{"compound": "Ca(H2PO4)2·H2O", "space_group": "P-1, #2", "method": "r2SCAN+rVV10", "shear modulus [GPa]": 20.7, "Young's modulus [GPa]": 53.8, "Poisson ratio (ν)": 0.30, "ρ_calc [g/cm^3]": 2.29, "bulk modulus B [GPa]": 43.2, "universal anisotropy index A^U": 1.7, "experiment": "density 2.22 g/cm³ (triclinic, 289 K)"}
{"compound": "MgRu2O6", "space_group": "P-31m, #162", "method": "r²SCAN", "bulk modulus K [GPa]": 127}
{"compound": "TaNb14Ga", "space_group": "P4/mmm, #123", "method": "r²SCAN", "worst-axis ρ_0λ [×10⁻¹⁶ Ω m²]": 7.29}
{"compound": "Cs3Cu2CdBr9", "space_group": "P-3m1, #164", "method": "r2SCAN+U+rVV10", "400–700 nm absorption cross section per volume of a sphere in water in the small-particle limit [μm²/μm³]": 5.0, "700–1350 nm absorption cross section per volume of a sphere in water in the small-particle limit [μm²/μm³]": 24}
{"compound": "Au4GaBi5", "space_group": "C2/m, #12", "method": "r2SCAN+rVV10", "mean Bader basin volume V_Bader of Au [Å3]": 23.4, "mean Bader basin volume V_Bader of Ga [Å3]": 13.7, "mean Bader basin volume V_Bader of Bi [Å3]": 29.2}
{"compound": "Zr2RuPtBi2", "space_group": "I-42d, #122", "method": "r²SCAN", "minimum ruthenium–bismuth bond distance d_min [Å]": 2.76, "minimum zirconium–ruthenium bond distance d_min [Å]": 2.78, "minimum zirconium–platinum bond distance d_min [Å]": 2.81}
{"compound": "VRhIr4", "space_group": "Cmmm, #65", "method": "r²SCAN", "real permittivity ε′ at 633 nm": -15, "imaginary part of the dielectric constant at a wavelength of 633 nm": 47}
{"compound": "V5Sb(PO4)6", "space_group": "P1", "method": "r2SCAN+U", "mean Bader basin volume V_Bader of V [Å3]": 8.5, "mean Bader basin volume V_Bader of Sb [Å3]": 16.1, "mean Bader basin volume V_Bader of P [Å3]": 2.8, "mean Bader basin volume V_Bader of O [Å3]": 14.7}
{"compound": "MgAg6Al5", "space_group": "Cmmm, #65", "method": "r²SCAN", "interband part of Im ε(ω) at a photon energy of 0.5 eV": 89, "interband part of Im ε(ω) at a photon energy of 0.75 eV": 76, "interband part of Im ε(ω) at a photon energy of 1 eV": 52, "interband part of Im ε(ω) at a photon energy of 1.25 eV": 32, "interband part of Im ε(ω) at a photon energy of 1.5 eV": 25, "interband part of Im ε(ω) at a photon energy of 2 eV": 16}
{"compound": "MgPdAu6", "space_group": "Fmmm, #69", "method": "r²SCAN", "bare plasma frequency ω_pl [eV]": 7.12, "√⟨v_F²⟩ [×10⁵ m/s]": 10.5, "ρλ [×10⁻¹⁶ Ω m²]": 10.5, "min. plasma freq. [eV]": 6.61, "largest principal plasma frequency [eV]": 7.60, "product of bulk resistivity and mean free path (ρ_0λ) along the optimal axis [×10⁻¹⁶ Ω m²]": 9.35}
{"compound": "CrNi15Sb4", "space_group": "P4/mmm, #123", "method": "r²SCAN", "local magnetic moment on Cr [μB]": 2.66}
{"compound": "tetragonal PbTiO3", "method": "GW (G0W0 from r2SCAN)", "calculated minimum direct band gap [eV]": 4.30, "renormalisation factor Z at the valence-band maximum": 0.77, "QP renormalization factor Z_CBM": 0.74, "calculated E_gap with SO coupling [eV]": 3.48, "calculated lowest direct energy gap with spin–orbit effects [eV]": 4.01}
{"compound": "La4Y4Sc", "space_group": "I4/mmm", "method": "r²SCAN", "mean Bader basin volume V_Bader of La [Å3]": 36.8, "mean Bader basin volume V_Bader of Y [Å3]": 32.8, "mean Bader basin volume V_Bader of Sc [Å3]": 31.8}
{"compound": "Ca2Cu2Sn3", "space_group": "Cmcm, #63", "method": "r²SCAN", "color coordinate L*": 77, "CIELAB red-green coordinate a*": -2, "b* value": 0.00, "C*": 2}
{"compound": "Y5Cu2Ag", "space_group": "I4/mcm, #140", "method": "r²SCAN", "Y 4d projected DOS at the Fermi level (states/eV per Y atom)": 1.20, "Cu 3d projected DOS at the Fermi level (states/eV per Cu atom)": 0.078, "Ag 4d projected DOS at the Fermi level (states/eV per Ag atom)": 0.063}
{"compound": "Ba6RhPd3", "space_group": "P21/c", "method": "r²SCAN", "Ba 5p orbital occupancy per atom": 6.0, "centre of gravity of the occupied Ba 5p states with respect to the Fermi energy [eV]": -13.97, "Rh 4d orbital occupancy per atom": 9.1, "centre of gravity of the occupied Rh 4d states with respect to the Fermi energy [eV]": -1.74, "Pd 4d orbital occupancy per atom": 9.7, "centre of gravity of the occupied Pd 4d states with respect to the Fermi energy [eV]": -2.55}